First-principles data

PBEsol run on SbGaF₆ (R3̄) finished: volume = 15.0 Å³/atom